Simulation summary

Sn3Ge8Si (P3m1); DFT-r2SCAN; softest optical mode frequency at q = 0 (negative if unstable): 34.83 cm^-1
CdBi2HfO6 (R3); DFT-r2SCAN; softest optical mode frequency at q = 0 (negative if unstable): 73.68 cm^-1; relative permittivity εr (electronic contribution, averaged over directions): 5.320; mean long-wavelength refractive index: 2.307; optical birefringence (extraordinary minus ordinary): -0.091
cubic BaSnF6 (Fm-3m, #225), ε_biax = -0.8% in the (001) plane; PET-MAD-S 1.6 (machine-learned potential); softest optical mode frequency at q = 0 (negative if unstable): -34.52 cm^-1
MgV2F6 (C2/m); r²SCAN+D3(BJ) (remark: not the ground state); softest optical mode frequency at q = 0 (negative if unstable): 82.70 cm^-1
tetragonal Ti4CrC4 (I4/m, #87); DFT-PBEsol; softest optical mode frequency at q = 0 (negative if unstable): 211.0 cm^-1
trigonal AgAlSe2 (P3m1, #156), -1.5% [1-100] uniaxial strain; DFT-HSE06; softest optical mode frequency at q = 0 (negative if unstable): 37.10 cm^-1
GeSi3C3Sn (Cm); DFT-PBEsol; softest optical mode frequency at q = 0 (negative if unstable): 150.5 cm^-1
Sn3HfO8 (C2/m); DFT-PBEsol; softest optical mode frequency at q = 0 (negative if unstable): 89.92 cm^-1; κl,avg (300 K): 22.88 W/m-K; isotropic average of the lattice thermal conductivity tensor at room temperature in the absence of isotopic disorder: 23.46 W/m-K
lonsdaleite Si, ε_biax = +1% in the (11-20) plane; DFT-HSE06; softest optical mode frequency at q = 0 (negative if unstable): 112.0 cm^-1
PbSb2O6 (C2/m), on the lattice of PbV2O6; MACE-MPA-0 (machine-learned potential) (remark: doubtful: it relaxed to a cell whose proportions differ from the given one's by over 8%); softest optical mode frequency at q = 0 (negative if unstable): 42.57 cm^-1
cubic Ba2LaSbO6 (Fm-3m, #225); DFT-PBEsol; softest optical mode frequency at q = 0 (negative if unstable): -123.1 cm^-1
rhombohedral CaBi2SnO6 (R3, #146); DFT-HSE06; softest optical mode frequency at q = 0 (negative if unstable): 77.05 cm^-1
cubic Be5Pt (F-43m, #216), +3.38% shear deformation between [001] and [110]; DFT-PBEsol; softest optical mode frequency at q = 0 (negative if unstable): 266.4 cm^-1
Y2Ni2Cu (Immm); HSEsol; softest optical mode frequency at q = 0 (negative if unstable): 114.3 cm^-1
tetragonal MgSe (P42/mnm, #136), ε_biax = +1.6% in the (100) plane, all other strains zero; r²SCAN+D3(BJ); softest optical mode frequency at q = 0 (negative if unstable): 30.65 cm^-1; relative permittivity εr (electronic contribution, averaged over directions): 4.080; mean long-wavelength refractive index: 2.020 [measured: unstrained MgSe (phase not stated): refractive index 2.42 (at 589 nm); unstrained MgSe (rock-salt, Fm-3m): electronic permittivity 5.95]
orthorhombic RbHS (Cmcm, #63); DFT-PBEsol; softest optical mode frequency at q = 0 (negative if unstable): 47.51 cm^-1; relative permittivity εr (electronic contribution, averaged over directions): 2.991; mean long-wavelength refractive index: 1.730
zinc-blende Si0.5Ge0.5, +2.25% [110] uniaxial strain; SevenNet-l3i5 (machine-learned potential); softest optical mode frequency at q = 0 (negative if unstable): 327.6 cm^-1
cubic TiNiAgAl (F-43m, #216), under 8 GPa pressure; DFT-PBEsol; softest optical mode frequency at q = 0 (negative if unstable): 124.6 cm^-1
AuAsTe4 (C2/m), at 3 GPa; DFT-PBEsol; softest optical mode frequency at q = 0 (negative if unstable): 49.64 cm^-1
trigonal Hf2TaSe4Te2 (P3m1, #156), -0.5% [1-100] uniaxial strain; rVV10; softest optical mode frequency at q = 0 (negative if unstable): 17.92 cm^-1
matlockite-type BaFI (P4/nmm); DFT-PBEsol; softest optical mode frequency at q = 0 (negative if unstable): 65.50 cm^-1; relative permittivity εr (electronic contribution, averaged over directions): 3.885; κl,avg (300 K): 1.668 W/m-K; basal-plane (⊥ c) lattice thermal conductivity at room temperature: 1.943 W/m-K; κL along the c axis at room temperature: 1.117 W/m-K; isotropic average of the lattice thermal conductivity tensor at room temperature in the absence of isotopic disorder: 1.669 W/m-K
cubic LiTiPdTl (F-43m, #216); PET-OMAD-S (machine-learned potential); softest optical mode frequency at q = 0 (negative if unstable): 150.1 cm^-1; κl,avg (300 K): 3.435 W/m-K; isotropic average of the lattice thermal conductivity tensor at room temperature in the absence of isotopic disorder: 3.494 W/m-K
rhombohedral CdZn4S2Te3 (R3m, #160), ε_biax = -0.8% in the (10-10) plane; DFT-HSE06; softest optical mode frequency at q = 0 (negative if unstable): 28.71 cm^-1
tetragonal CuGa3Bi2Te2 (P-4m2, #115); DFT-r2SCAN; softest optical mode frequency at q = 0 (negative if unstable): 33.26 cm^-1; κl,avg (300 K): 9.228 W/m-K; basal-plane (⊥ c) lattice thermal conductivity at room temperature: 10.18 W/m-K; isotropic average of the lattice thermal conductivity tensor at room temperature in the absence of isotopic disorder: 9.356 W/m-K
monoclinic ordered Cd0.25Hg0.75O (Pm, #6), ε_biax = -1% in the (010) plane; HSE06+D3(BJ); softest optical mode frequency at q = 0 (negative if unstable): -66.38 cm^-1
monoclinic Mg2La2Ag3AuAl2 (C2, #5); SevenNet-0 (machine-learned potential); softest optical mode frequency at q = 0 (negative if unstable): 43.27 cm^-1
tetragonal Ag2ZnGeTe4 (I-42m, #121); DFT-PBEsol; softest optical mode frequency at q = 0 (negative if unstable): 33.58 cm^-1
tetragonal HfZr2Ru3 (P4/mmm, #123), -3% [001] uniaxial strain; DFT-HSE06; softest optical mode frequency at q = 0 (negative if unstable): 85.97 cm^-1
orthorhombic Cu2GeS2Te (Imm2, #44), +2% [010] uniaxial strain; SevenNet-l3i5 (machine-learned potential); softest optical mode frequency at q = 0 (negative if unstable): 64.94 cm^-1
tetragonal Cd4SSe2Te (I-42m, #121); DFT-r2SCAN; softest optical mode frequency at q = 0 (negative if unstable): 41.71 cm^-1; κl,avg (300 K): 5.194 W/m-K; basal-plane (⊥ c) lattice thermal conductivity at room temperature: 5.219 W/m-K; isotropic average of the lattice thermal conductivity tensor at room temperature in the absence of isotopic disorder: 5.271 W/m-K
MgZrN2 (R-3m), -3% biaxial strain in the (0001) plane; DFT-r2SCAN; softest optical mode frequency at q = 0 (negative if unstable): 174.4 cm^-1; κl,avg (300 K): 26.15 W/m-K; basal-plane (⊥ c) lattice thermal conductivity at room temperature: 30.54 W/m-K; isotropic average of the lattice thermal conductivity tensor at room temperature in the absence of isotopic disorder: 27.62 W/m-K
orthorhombic In3AlAsSb3 (Amm2, #38); DFT-PBEsol; softest optical mode frequency at q = 0 (negative if unstable): 33.27 cm^-1